Relaxed structures from a DFT study of Zn on Ge's site at the Lomer edge dislocation in Ge (Fd-3m)

They can include metastable forms and reference structures, such as a clean host or a free molecule. Learned potentials proposed many of the starting structures, and made any amorphous part.

The defect in the dipole's cell (Ge559Zn, charge -2), relaxed in r2SCAN:
560
Lattice="19.962 -20.1924 -2.0262 19.9653 20.1924 1.9898 0 0 16.0607" pbc="T T T"
Ge 30.607 -4.736 -0.116
Ge 27.801 -0.567 -0.062
Ge 33.419 -0.567 -0.071
Ge 20.047 -18.037 -0.019
Ge 22.151 -16.592 -0.021
Ge 18.172 -16.547 -0.015
Ge 20.492 -12.27 -0.019
Ge 24.504 -12.269 -0.024
Ge 16.587 -12.213 -0.015
Ge 12.659 -12.09 -0.012
Ge 10.645 -10.766 -0.01
Ge 14.662 -10.767 -0.013
Ge 18.559 -10.794 -0.016
Ge 22.501 -10.818 -0.022
Ge 26.569 -10.842 -0.027
Ge 8.647 -6.774 -0.008
Ge 12.643 -6.772 -0.012
Ge 16.52 -6.608 -0.014
Ge 20.399 -6.49 -0.019
Ge 24.442 -6.44 -0.025
Ge 28.593 -6.291 -0.011
Ge 32.626 -6.289 -0.016
Ge 10.644 -5.476 -0.01
Ge 6.782 -5.267 -0.008
Ge 14.507 -5.266 -0.012
Ge 18.357 -5.058 -0.017
Ge 22.34 -5.033 -0.022
Ge 26.417 -4.948 -0.041
Ge 34.801 -4.947 -0.05
Ge 9.399 -1.311 -0.009
Ge 11.892 -1.311 -0.01
Ge 5.636 -0.822 -0.004
Ge 15.654 -0.82 -0.015
Ge 1.605 -0.745 -0.002
Ge 19.687 -0.745 -0.017
Ge 23.729 -0.691 -0.024
Ge 37.491 -0.689 -0.04
Ge 30.611 -3.281 1.949
Ge 19.678 -19.445 1.988
Ge 22.335 -15.158 1.987
Ge 18.358 -15.131 1.991
Ge 20.395 -13.697 1.989
Ge 24.424 -13.737 1.983
Ge 16.516 -13.585 1.993
Ge 10.645 -9.429 1.998
Ge 14.663 -9.426 1.994
Ge 18.562 -9.399 1.992
Ge 22.506 -9.364 1.985
Ge 26.573 -9.346 1.988
Ge 30.609 -9.328 1.98
Ge 8.632 -8.106 2
Ge 12.657 -8.104 1.996
Ge 16.588 -7.98 1.994
Ge 20.49 -7.919 1.989
Ge 24.506 -7.914 1.98
Ge 28.575 -7.826 1.974
Ge 10.645 -4.174 1.998
Ge 6.869 -3.904 2
Ge 14.422 -3.903 1.996
Ge 18.176 -3.639 1.99
Ge 22.162 -3.597 1.985
Ge 26.283 -3.492 1.973
Ge 34.938 -3.492 1.965
Ge 8.872 -2.6 1.998
Ge 12.418 -2.601 1.997
Ge 5.19 -2.22 2.003
Ge 16.1 -2.219 1.992
Ge 20.053 -2.155 1.989
Ge 24.08 -2.111 1.983
Ge 37.139 -2.11 1.967
Ge 28.253 -1.965 1.963
Ge 32.966 -1.965 1.954
Ge 8.275 1.972 2.001
Ge 13.016 1.972 1.995
Ge 4.106 2.113 2.005
Ge 17.186 2.114 1.991
Ge 21.208 2.155 1.987
Ge 25.15 2.221 1.986
Ge 36.071 2.222 1.973
Ge 28.84 2.592 1.97
Ge 32.38 2.59 1.97
Ge 10.645 3.242 1.998
Ge 6.303 3.497 2.001
Ge 14.987 3.497 1.995
Ge 19.103 3.601 1.991
Ge 23.083 3.645 1.99
Ge 26.837 3.899 1.981
Ge 34.382 3.899 1.977
Ge 30.611 4.169 1.978
Ge 8.623 7.834 2
Ge 12.67 7.834 1.996
Ge 16.751 7.923 1.993
Ge 20.764 7.922 1.988
Ge 24.668 7.978 1.984
Ge 28.598 8.101 1.981
Ge 10.646 9.346 1.995
Ge 14.685 9.35 1.994
Ge 18.753 9.373 1.991
Ge 22.695 9.399 1.985
Ge 26.593 9.424 1.983
Ge 24.736 13.583 1.984
Ge 20.856 13.703 1.989
Ge 16.815 13.752 1.991
Ge 22.898 15.133 1.986
Ge 18.915 15.16 1.987
Ge 20.045 -18.038 3.997
Ge 18.167 -16.551 3.997
Ge 22.149 -16.593 3.993
Ge 20.493 -12.268 3.996
Ge 24.501 -12.274 3.994
Ge 16.586 -12.213 4.001
Ge 12.658 -12.09 4.003
Ge 26.566 -10.85 3.992
Ge 10.645 -10.766 4.005
Ge 14.661 -10.767 4.002
Ge 18.559 -10.794 4
Ge 22.501 -10.818 3.993
Ge 8.647 -6.774 4.007
Ge 12.643 -6.772 4.003
Ge 16.521 -6.608 4.001
Ge 20.399 -6.49 3.996
Ge 24.436 -6.449 3.99
Ge 28.565 -6.307 3.984
Ge 32.655 -6.308 3.98
Ge 10.644 -5.476 4.005
Ge 6.782 -5.266 4.007
Ge 14.508 -5.266 4.003
Ge 18.358 -5.057 3.998
Ge 22.34 -5.032 3.994
Ge 26.407 -4.951 3.985
Ge 34.811 -4.951 3.977
Ge 30.609 -4.762 3.982
Ge 9.399 -1.311 4.006
Ge 11.892 -1.311 4.005
Ge 5.634 -0.823 4.011
Ge 15.655 -0.821 4
Ge 1.601 -0.747 4.012
Ge 19.691 -0.746 3.997
Ge 23.733 -0.695 3.992
Ge 37.487 -0.694 3.976
Ge 27.836 -0.564 3.98
Ge 33.385 -0.563 3.971
Ge 7.864 0.555 4.009
Ge 13.426 0.556 4.002
Ge 3.758 0.693 4.012
Ge 17.532 0.695 3.998
Ge 21.576 0.747 3.995
Ge 25.609 0.823 3.992
Ge 35.612 0.824 3.979
Ge 29.363 1.31 3.985
Ge 31.857 1.31 3.984
Ge 10.646 4.779 4.006
Ge 6.437 4.96 4.009
Ge 14.855 4.96 4.002
Ge 18.92 5.035 3.998
Ge 22.898 5.06 3.996
Ge 26.75 5.262 3.988
Ge 34.47 5.262 3.983
Ge 30.611 5.471 3.985
Ge 8.594 6.312 4.006
Ge 12.697 6.312 4.003
Ge 16.829 6.455 4.001
Ge 20.861 6.495 3.998
Ge 24.738 6.607 3.991
Ge 28.614 6.77 3.989
Ge 32.607 6.771 3.985
Ge 14.683 10.847 4.007
Ge 18.75 10.827 3.999
Ge 22.694 10.794 3.993
Ge 26.593 10.765 3.991
Ge 24.668 12.211 3.992
Ge 16.749 12.278 3.996
Ge 20.764 12.273 3.995
Ge 12.679 12.367 3.995
Ge 19.095 16.595 3.995
Ge 23.081 16.552 3.994
Ge 21.202 18.037 3.994
Ge 19.678 -19.445 6.005
Ge 22.332 -15.161 6.003
Ge 18.358 -15.131 6.004
Ge 20.394 -13.697 6.002
Ge 24.42 -13.743 5.999
Ge 16.516 -13.585 6.009
Ge 10.645 -9.429 6.013
Ge 14.663 -9.426 6.009
Ge 18.562 -9.398 6.007
Ge 22.505 -9.366 6.001
Ge 26.574 -9.342 5.998
Ge 30.609 -9.331 5.995
Ge 8.632 -8.106 6.015
Ge 12.657 -8.104 6.011
Ge 16.588 -7.98 6.009
Ge 20.491 -7.919 6.004
Ge 24.505 -7.915 6
Ge 28.583 -7.819 5.996
Ge 10.645 -4.174 6.013
Ge 6.869 -3.904 6.015
Ge 14.423 -3.903 6.011
Ge 18.177 -3.64 6.006
Ge 22.162 -3.599 6.003
Ge 26.279 -3.495 5.998
Ge 34.942 -3.496 5.991
Ge 30.611 -3.249 5.995
Ge 8.872 -2.599 6.013
Ge 12.418 -2.601 6.013
Ge 5.189 -2.221 6.018
Ge 16.101 -2.219 6.008
Ge 20.054 -2.155 6.006
Ge 24.078 -2.11 6.003
Ge 37.141 -2.11 5.987
Ge 28.247 -1.965 5.999
Ge 32.973 -1.965 5.991
Ge 8.274 1.971 6.016
Ge 13.017 1.972 6.01
Ge 4.104 2.112 6.02
Ge 17.188 2.113 6.006
Ge 21.21 2.154 6.003
Ge 25.159 2.216 6.001
Ge 36.061 2.217 5.988
Ge 28.839 2.596 5.995
Ge 32.381 2.594 5.994
Ge 10.645 3.241 6.013
Ge 6.302 3.496 6.016
Ge 14.988 3.496 6.01
Ge 19.105 3.6 6.005
Ge 23.087 3.641 6.003
Ge 26.837 3.902 5.997
Ge 34.382 3.903 5.993
Ge 30.611 4.171 5.995
Ge 8.622 7.83 6.016
Ge 12.671 7.83 6.013
Ge 16.754 7.919 6.011
Ge 20.763 7.923 6.004
Ge 24.668 7.979 5.999
Ge 28.599 8.101 5.997
Ge 10.646 9.34 6.011
Ge 14.688 9.343 6.012
Ge 18.753 9.373 6.006
Ge 22.696 9.399 6.001
Ge 26.594 9.424 5.999
Ge 24.735 13.583 5.999
Ge 16.822 13.743 6.007
Ge 20.856 13.701 6.004
Ge 22.897 15.133 6.001
Ge 18.915 15.16 6.003
Ge 20.046 -18.038 8.014
Ge 22.149 -16.594 8.01
Ge 18.171 -16.547 8.01
Ge 20.491 -12.27 8.012
Ge 24.501 -12.274 8.005
Ge 16.587 -12.213 8.017
Ge 12.658 -12.09 8.019
Ge 10.645 -10.766 8.021
Ge 14.661 -10.767 8.017
Ge 18.559 -10.794 8.015
Ge 22.5 -10.819 8.009
Ge 26.566 -10.85 8.004
Ge 8.647 -6.774 8.023
Ge 12.643 -6.772 8.019
Ge 16.521 -6.608 8.017
Ge 20.399 -6.49 8.012
Ge 24.436 -6.449 8.009
Ge 28.565 -6.307 8.009
Ge 32.654 -6.308 8.006
Ge 10.644 -5.476 8.021
Ge 6.782 -5.266 8.023
Ge 14.508 -5.266 8.018
Ge 18.358 -5.058 8.014
Ge 22.34 -5.032 8.012
Ge 26.407 -4.951 8.012
Ge 34.811 -4.951 8.004
Ge 30.609 -4.762 8.007
Ge 9.398 -1.311 8.021
Ge 11.892 -1.311 8.02
Ge 5.634 -0.823 8.026
Ge 15.656 -0.821 8.015
Ge 1.601 -0.747 8.028
Ge 19.691 -0.746 8.014
Ge 23.733 -0.695 8.013
Ge 37.487 -0.694 7.997
Ge 27.836 -0.564 8.018
Ge 33.385 -0.563 8.01
Ge 7.864 0.555 8.024
Ge 13.426 0.556 8.017
Ge 3.758 0.693 8.028
Ge 17.532 0.695 8.014
Ge 21.576 0.747 8.011
Ge 25.609 0.823 8.011
Ge 35.612 0.824 7.998
Ge 29.363 1.31 8.006
Ge 31.857 1.31 8.005
Ge 10.646 4.776 8.021
Ge 6.436 4.958 8.024
Ge 14.856 4.958 8.017
Ge 18.922 5.033 8.013
Ge 22.898 5.06 8.009
Ge 26.75 5.262 8.007
Ge 34.47 5.262 8.002
Ge 30.611 5.47 8.004
Ge 8.594 6.309 8.022
Ge 12.697 6.309 8.019
Ge 16.832 6.45 8.016
Ge 20.861 6.495 8.011
Ge 24.739 6.607 8.007
Ge 28.614 6.769 8.005
Ge 32.607 6.771 8.001
Ge 14.682 10.85 8.018
Ge 18.751 10.825 8.015
Ge 22.694 10.794 8.008
Ge 26.593 10.765 8.006
Ge 24.668 12.211 8.007
Ge 16.75 12.277 8.016
Ge 20.763 12.273 8.011
Ge 12.672 12.373 8.019
Ge 19.095 16.593 8.013
Ge 23.08 16.552 8.01
Ge 21.202 18.037 8.01
Ge 19.68 -19.447 10.02
Ge 22.335 -15.158 10.018
Ge 18.357 -15.133 10.021
Ge 20.393 -13.698 10.019
Ge 24.423 -13.738 10.015
Ge 16.516 -13.586 10.024
Ge 10.645 -9.429 10.028
Ge 14.663 -9.426 10.024
Ge 18.562 -9.399 10.022
Ge 22.505 -9.365 10.017
Ge 26.573 -9.346 10.008
Ge 30.609 -9.328 10.01
Ge 8.632 -8.106 10.03
Ge 12.657 -8.104 10.026
Ge 16.588 -7.98 10.024
Ge 20.49 -7.919 10.02
Ge 24.506 -7.915 10.019
Ge 28.575 -7.826 10.02
Ge 10.645 -4.174 10.028
Ge 6.869 -3.904 10.03
Ge 14.422 -3.903 10.026
Ge 18.176 -3.639 10.021
Ge 22.162 -3.597 10.02
Ge 26.283 -3.493 10.024
Ge 34.938 -3.492 10.017
Ge 30.612 -3.281 10.04
Ge 8.872 -2.6 10.029
Ge 12.418 -2.601 10.028
Ge 5.19 -2.22 10.034
Ge 16.1 -2.219 10.023
Ge 20.053 -2.155 10.022
Ge 24.08 -2.111 10.022
Ge 37.139 -2.11 10.006
Ge 28.254 -1.965 10.035
Ge 32.966 -1.965 10.027
Ge 8.275 1.971 10.032
Ge 13.016 1.972 10.025
Ge 4.105 2.112 10.036
Ge 17.187 2.113 10.021
Ge 21.208 2.155 10.019
Ge 25.15 2.221 10.016
Ge 36.071 2.223 10.004
Ge 28.841 2.592 10.02
Ge 32.38 2.591 10.019
Ge 10.644 3.241 10.029
Ge 6.302 3.496 10.032
Ge 14.987 3.496 10.025
Ge 19.104 3.6 10.022
Ge 23.083 3.644 10.015
Ge 26.837 3.898 10.013
Ge 34.382 3.899 10.009
Ge 30.611 4.168 10.012
Ge 8.622 7.83 10.029
Ge 12.671 7.83 10.026
Ge 16.754 7.918 10.021
Ge 20.764 7.922 10.019
Ge 24.668 7.978 10.015
Ge 28.598 8.101 10.012
Ge 10.646 9.34 10.031
Ge 14.688 9.342 10.024
Ge 18.754 9.372 10.023
Ge 22.696 9.398 10.016
Ge 26.593 9.423 10.014
Ge 24.735 13.583 10.014
Ge 16.822 13.743 10.025
Ge 20.856 13.702 10.02
Ge 22.897 15.133 10.018
Ge 18.915 15.16 10.022
Ge 20.047 -18.036 12.027
Ge 18.168 -16.551 12.027
Ge 22.15 -16.592 12.025
Ge 20.492 -12.27 12.027
Ge 24.504 -12.27 12.022
Ge 16.587 -12.213 12.031
Ge 12.659 -12.09 12.034
Ge 10.645 -10.767 12.036
Ge 14.662 -10.767 12.032
Ge 18.559 -10.794 12.03
Ge 22.501 -10.819 12.025
Ge 26.569 -10.842 12.022
Ge 8.647 -6.774 12.038
Ge 12.643 -6.772 12.034
Ge 16.521 -6.608 12.032
Ge 20.399 -6.49 12.027
Ge 24.442 -6.441 12.025
Ge 28.593 -6.29 12.005
Ge 32.626 -6.29 12.002
Ge 10.644 -5.476 12.036
Ge 6.782 -5.266 12.038
Ge 14.507 -5.266 12.034
Ge 18.357 -5.058 12.029
Ge 22.34 -5.033 12.028
Ge 26.417 -4.948 12.039
Ge 34.801 -4.948 12.031
Ge 9.399 -1.311 12.036
Ge 11.891 -1.311 12.035
Ge 5.636 -0.822 12.042
Ge 15.654 -0.82 12.03
Ge 1.605 -0.745 12.043
Ge 19.687 -0.745 12.029
Ge 23.73 -0.691 12.029
Ge 37.491 -0.69 12.014
Ge 7.865 0.555 12.04
Ge 13.425 0.556 12.033
Ge 3.76 0.694 12.043
Ge 17.529 0.695 12.029
Ge 21.573 0.746 12.026
Ge 25.605 0.827 12.017
Ge 35.616 0.829 12.004
Ge 29.36 1.288 12.021
Ge 31.861 1.289 12.02
Ge 10.646 4.779 12.036
Ge 6.437 4.96 12.04
Ge 14.855 4.96 12.033
Ge 18.92 5.035 12.029
Ge 22.898 5.058 12.026
Ge 26.749 5.26 12.021
Ge 34.471 5.26 12.017
Ge 30.611 5.471 12.019
Ge 8.594 6.312 12.038
Ge 12.697 6.312 12.036
Ge 16.829 6.454 12.032
Ge 20.861 6.494 12.027
Ge 24.738 6.606 12.022
Ge 28.613 6.769 12.02
Ge 32.607 6.771 12.016
Ge 14.683 10.846 12.028
Ge 18.75 10.826 12.03
Ge 22.694 10.794 12.023
Ge 26.593 10.764 12.021
Ge 24.668 12.211 12.022
Ge 16.749 12.278 12.035
Ge 20.764 12.273 12.027
Ge 12.68 12.366 12.043
Ge 19.095 16.596 12.031
Ge 23.081 16.552 12.026
Ge 21.202 18.037 12.026
Ge 30.608 -4.736 12.105
Ge 27.802 -0.568 12.06
Ge 33.42 -0.566 12.052
Ge 19.681 -19.446 14.034
Ge 22.335 -15.157 14.032
Ge 18.357 -15.133 14.035
Ge 20.394 -13.698 14.034
Ge 24.424 -13.737 14.03
Ge 16.516 -13.586 14.039
Ge 10.645 -9.429 14.043
Ge 14.663 -9.426 14.04
Ge 18.562 -9.398 14.037
Ge 22.507 -9.364 14.031
Ge 26.582 -9.333 14.028
Ge 30.609 -9.317 14.025
Ge 8.631 -8.106 14.045
Ge 12.657 -8.104 14.041
Ge 16.588 -7.98 14.039
Ge 20.491 -7.919 14.035
Ge 24.507 -7.913 14.03
Ge 28.584 -7.802 14.027
Ge 10.645 -4.174 14.043
Ge 6.871 -3.904 14.045
Ge 14.421 -3.903 14.041
Ge 18.172 -3.638 14.036
Ge 22.153 -3.593 14.033
Ge 26.287 -3.448 14.029
Ge 34.933 -3.446 14.021
Zn 30.609 -3.172 14.025
Ge 8.873 -2.6 14.044
Ge 12.418 -2.601 14.043
Ge 5.193 -2.22 14.049
Ge 16.098 -2.219 14.038
Ge 20.047 -2.155 14.036
Ge 24.071 -2.118 14.033
Ge 37.147 -2.118 14.017
Ge 28.298 -1.991 14.03
Ge 32.92 -1.99 14.02
Ge 8.275 1.973 14.047
Ge 13.016 1.973 14.04
Ge 17.186 2.114 14.036
Ge 21.208 2.156 14.033
Ge 25.154 2.216 14.031
Ge 36.067 2.217 14.019
Ge 28.843 2.59 14.025
Ge 32.378 2.589 14.025
Ge 10.645 3.242 14.044
Ge 6.303 3.497 14.047
Ge 14.987 3.497 14.04
Ge 19.103 3.6 14.037
Ge 23.087 3.641 14.033
Ge 26.839 3.895 14.027
Ge 34.381 3.896 14.023
Ge 30.611 4.169 14.025
Ge 8.623 7.834 14.045
Ge 12.67 7.834 14.042
Ge 16.751 7.923 14.039
Ge 20.764 7.922 14.034
Ge 24.668 7.978 14.03
Ge 28.598 8.1 14.027
Ge 10.646 9.346 14.047
Ge 14.685 9.35 14.042
Ge 18.753 9.373 14.038
Ge 22.695 9.399 14.031
Ge 26.593 9.423 14.029
Ge 24.736 13.583 14.029
Ge 20.856 13.703 14.035
Ge 16.815 13.752 14.041
Ge 22.898 15.133 14.033
Ge 18.915 15.16 14.038
Ge 4.106 2.113 14.051
Ge 13.425 0.556 16.047
Ge 17.529 0.695 16.044
Ge 21.573 0.746 16.041
Ge 25.605 0.828 16.047
Ge 35.616 0.829 16.034
Ge 29.359 1.288 16.03
Ge 31.86 1.288 16.029
Ge 14.855 4.96 16.048
Ge 18.92 5.035 16.043
Ge 22.898 5.058 16.04
Ge 26.749 5.26 16.034
Ge 34.471 5.26 16.029
Ge 30.611 5.472 16.032
Ge 12.697 6.313 16.05
Ge 16.829 6.455 16.047
Ge 20.861 6.494 16.042
Ge 24.738 6.606 16.037
Ge 28.613 6.769 16.035
Ge 32.608 6.771 16.031
Ge 18.749 10.827 16.045
Ge 22.693 10.795 16.039
Ge 26.593 10.764 16.036
Ge 14.674 10.859 16.048
Ge 24.668 12.211 16.037
Ge 16.748 12.279 16.046
Ge 20.763 12.273 16.041
Ge 12.671 12.39 16.05
Ge 19.104 16.599 16.043
Ge 23.085 16.553 16.041
Ge 21.209 18.037 16.041
Ge 7.865 0.556 16.054
Ge 3.761 0.694 16.058
Ge 10.646 4.78 16.051
Ge 6.438 4.96 16.055
Ge 8.594 6.314 16.053
